Calculated properties

HSE run on BN (No. 216), Ti-for-B substitution (Ti_B), charge 0, spin 1/2, about D2d symmetry, nucleus: B with 4 N at 1.56 to 1.57 Å, 3.61 Å from the atom with the most spin, mean of 4 alike (remark: in a test radical the isotropic part was over 25% off the all-electron value) finished: isotropic hyperfine parameter a for ¹¹B = 0.14 MHz, dipolar hyperfine coupling T of ¹¹B (A∥ = a_iso + 2T) = 0.59 MHz